{"formula": "trigonal SrMg2H6", "sg": "P-31m", "xc": "PBEsol", "compression modulus [GPa]": 38}